DFT results

CHNCC adsorbate on the Al/Co-terminated CoAl(110) facet by RPBE//rev-vdW-DF2 (remark: the same calculation in rev-vdW-DF2 missed its lab check) => ΔE_f (vs. CH4(g), NH3(g), H2(g)) 6.26 eV
CH3N(CH)CH3 adsorbate on the Al/Rh-terminated RhAl(110) facet by rev-vdW-DF2 (remark: this method missed its lab check) => ΔE_f (vs. CH4(g), NH3(g), H2(g)) 2.72 eV
CH3C(CH)N on Si-terminated Mo3Si(110) by rev-vdW-DF2 (remark: this method missed its lab check) => ΔE_f (vs. CH4(g), NH3(g), H2(g)) 2.29 eV
SiCl3 on Si-terminated CoSi2(111) by RPBE//rev-vdW-DF2 (remark: the same calculation in rev-vdW-DF2 missed its lab check) => ΔE_f (vs. HCl(g), SiH4(g), H2(g)) -2.31 eV
fluorine incorporated in place of oxygen in an amorphous oxide of In, Ga and Zn in the atomic ratio 1:2:1, at an O site originally bonded to Ga at 1.83 Å, In at 2.06 Å, Zn at 2.19 Å, Fermi level at the conduction band minimum, against ½F2 and ½O2 by HSE06 (relaxed in HSE06) (remark: a learned potential made the glass; not checked against measurements; one site in one model; may include the glass's own relaxation) => E_form, charge state +1 -1.19 eV
PH on Si-terminated Mo5Si3(110) by RPBE//rev-vdW-DF2 (remark: the same calculation in rev-vdW-DF2 missed its lab check; some starts fell apart, so it may be short-lived) => formation energy relative to PH3(g) and H2(g) -0.73 eV
CCCHCC(ads) on Ru(10-11) by RPBE//rev-vdW-DF2 (remark: the same calculation in rev-vdW-DF2 missed its lab check) => formation energy relative to CH4(g) and H2(g) 7.04 eV
H_i near the a-HfO2/a-SiO2 interface, 0.7 Å into the amorphous SiO2 from interface 2, bonded to 1 O at charge +1, bonded to 1 Hf at charge -1, Fermi level at the VBM of amorphous HfO2, against H2 molecules by HSE06 (remark: one site in one model; its depth differs with its charge; not checked against measurements) => E_form(q = +1) -3.19 eV, E_form(q = -1) 4.39 eV
Al(CH3CH(CH2)CH3) adsorbed on Al-terminated Al3Ta(110) by optB88-vdW//rev-vdW-DF2 (remark: the same calculation in rev-vdW-DF2 missed its lab check) => formation energy relative to Al(s), CH4(g) and H2(g) 2.28 eV
nitrogen incorporated in place of oxygen in an amorphous oxide of In, Ga and Zn in the atomic ratio 2:1:2, mean over sites, Fermi level at the conduction band minimum, against ½N2 and ½O2 by r2SCAN (remark: a learned potential made the glass; not checked against measurements, and a related check on crystals missed) => E_form, charge state +1 5.17 eV, E_form, charge state -1 4.19 eV
Ta(N(CH3)2)3(NH) adsorbed on N-terminated ε-TaN(10-11) by r2SCAN+rVV10//rev-vdW-DF2 (remark: the same calculation in rev-vdW-DF2 missed its lab check) => formation energy referenced to solid Ta and gas-phase CH4, NH3 and H2 0.21 eV
CH3N* on TiSi2(131) (C54 phase, Si/Ti termination, cell with a < b < c) by r2SCAN+rVV10//rev-vdW-DF2 (remark: the same calculation in rev-vdW-DF2 missed its lab check) => ΔE_f (vs. CH4(g), NH3(g), H2(g)) -0.33 eV
F at an interstitial site in amorphous Ga-Zn oxide (Ga:Zn = 5:1 at. ratio), at a site where it rests at charge -1 as a fluoride ion, with F bonded to Ga at 1.96 Å, Ga at 2.00 Å, Fermi level at the conduction band minimum, against ½F2 by HISS (remark: a learned potential made the glass; not checked against measurements; one site in one model) => E_form, charge state -1 -4.10 eV
cyclo[C(CH2CH3)(SiI2)CHCHCHCH] adsorbed on Si-terminated NiSi2(111) by rev-vdW-DF2 (remark: this method missed its lab check) => reaction energy of formation from gaseous CH4, SiH4, HI and H2 4.09 eV
H at an interstitial site near the interface between HfO2/SiO2 and strained Si0.75Ge0.25(001) (in-plane lattice parameter of Si), 0.4 Å into the Si0.75Ge0.25 from interface 4, the lower (001) face of Si0.75Ge0.25 against SiO2, bonded to 2 Si at charge +1, bonded to 1 Si at charge -1, Fermi level at the VBM of Si0.75Ge0.25, against H2 molecules by HSE06 (remark: one site in one model; not checked against measurements) => E_form(q = +1) 0.62 eV, E_form(q = 0) 1.34 eV, E_form(q = -1) 1.49 eV
interstitial N2 molecule in 4:2:3 amorphous In-Ga-Zn oxide (ratio In:Ga:Zn), at a site beside a void where it rests at charge 0 as an N2 molecule, with N bonded to In at 2.48 Å, and N bonded to no metal, Fermi level at the conduction band minimum, against N2 gas by DD-PBE0 (remark: a learned potential made the glass; not checked against measurements; without dispersion; one site in one model) => E_form, charge state 0 1.30 eV
Al(CH3)(ads) on Pt(111) by rev-vdW-DF2 (remark: this method missed its lab check) => formation energy relative to Al(s), CH4(g) and H2(g) -2.00 eV
adsorbed H atom on O-precovered Mo(110), O precoverage 9.1 × 10¹⁴ cm⁻², 1.75 nm² cell by rev-vdW-DF2 (remark: this method missed its lab check on clean surfaces) => energy of formation from H2(g) -0.54 eV
amorphous gallium zinc oxide (2:1 Ga:Zn) with one O replaced by F, at an O site originally bonded to Ga at 1.85 Å, Ga at 1.90 Å, Ga at 1.90 Å, Fermi level at the conduction band minimum, against ½F2 and ½O2 by HSE06 (remark: a learned potential made the glass; not checked against measurements; one site in one model) => E_form, charge state +1 0.16 eV, E_form, charge state -1 0.32 eV
CH3N(CH)CH2 adsorbate on the Al/Ir-terminated IrAl(110) facet by rev-vdW-DF2 (remark: this method missed its lab check) => ΔE_f (vs. CH4(g), NH3(g), H2(g)) 2.38 eV
single H atom bound to the Co/Si-terminated CoSi(100) slab already bearing 8.5 Cl adatoms per nm², 1.17 nm² cell by optB88-vdW//rev-vdW-DF2 (remark: the same calculation in rev-vdW-DF2 missed its lab check on clean surfaces; the surface itself rearranges) => energy of formation from H2(g) 0.04 eV, change in adsorption energy relative to the clean surface (positive = weaker binding) 0.23 eV
F on O's site in amorphous In-Zn oxide (In:Zn = 1:1), mean over sites, Fermi level at the conduction band minimum, against ½F2 and ½O2 by HSE06 (relaxed in HSE06) (remark: a learned potential made the glass; not checked against measurements; some sites trap no further electrons) => E_form, charge state +1 -1.33 eV
CH3CH2CH2C on Al-terminated Al3Ti(110) by rev-vdW-DF2 (remark: this method missed its lab check) => formation energy relative to CH4(g) and H2(g) 3.01 eV
Cu(C2H5) adsorbed on Al-terminated theta-CuAl2(001) by rev-vdW-DF2 (remark: this method missed its lab check) => formation energy relative to Cu(s), CH4(g) and H2(g) 1.40 eV
oxygen vacancy near the a-Al2O3/a-In3GaZn2O8 interface, 0.1 Å into the amorphous In3GaZn2O8 from interface 1, at a site bonded to 1 Al + 1 Ga + 1 In, Fermi level at the VBM of amorphous In3GaZn2O8, against O2 molecules by HISS (remark: one site in one model; a lower structure may be missing; not checked against measurements) => E_form(q = +2) -2.83 eV
N on O's site in amorphous Ga-Zn oxide (Ga:Zn = 1:1), at an O site originally bonded to Ga at 1.83 Å, Zn at 1.97 Å, Zn at 2.07 Å, Zn at 2.31 Å, Fermi level at the conduction band minimum, against ½N2 and ½O2 by HISS (remark: a learned potential made the glass; not checked against measurements, and a related check on crystals missed; a single hole may be bound too weakly; one site in one model) => E_form, charge state 0 4.87 eV
O vacancy near the interface in HfO2/SiO2/Si(001), 0.5 Å into the amorphous SiO2 from interface 2, the first interface of SiO2 with HfO2, at a site bonded to 2 Hf + 1 Si, Fermi level at the VBM of Si, against O2 molecules by HSE06 (remark: one site in one model; a nearby site is lower; a lower state of another sort isn't counted; not checked against measurements) => E_form(q = +1) 5.37 eV
interstitial O in amorphous In-Ga-Zn-O with an In:Ga:Zn atomic ratio of 3:1:1, at a site where it rests at charge 0 as a peroxide ion, with O bonded to Ga at 2.08 Å, In at 2.11 Å, and O bonded to In at 2.18 Å, In at 2.24 Å, In at 2.43 Å, Fermi level at the conduction band minimum, against ½O2 by HSE06 (relaxed in HSE06) (remark: a learned potential made the glass; not checked against measurements, and a related check on crystals missed; one site in one model) => E_form, charge state 0 1.07 eV, E_form, charge state -2 -0.85 eV
CHCHCHCHCHCHO(ads) on Rh(111) by r2SCAN+rVV10//rev-vdW-DF2 (remark: the same calculation in rev-vdW-DF2 missed its lab check; the slab's lower magnetic state isn't used) => ΔE_f (vs. CH4(g), H2O(g), H2(g)) 5.51 eV
atomic carbon on the nickel/silicon-terminated (111) face of NiSi precovered with silicon at 7.8 atoms/nm², 1.16 nm² cell by RPBE//rev-vdW-DF2 (remark: the same calculation in rev-vdW-DF2 missed its lab check on clean surfaces; the surface itself rearranges) => formation energy relative to CH4(g) and H2(g) 1.92 eV, change in adsorption energy relative to the clean surface (positive = weaker binding) -0.34 eV
SiCl adsorbed on Si/Ti-terminated Ti5Si3(0001) by RPBE//rev-vdW-DF2 (remark: the same calculation in rev-vdW-DF2 missed its lab check; the program warned about an electronic state) => ΔE_f (vs. SiH4(g), HCl(g), H2(g)) -1.08 eV
COOH(ads) on W(110) by optB88-vdW//rev-vdW-DF2 (remark: the same calculation in rev-vdW-DF2 missed its lab check) => ΔE_f (vs. H2O(g), CH4(g), H2(g)) 0.44 eV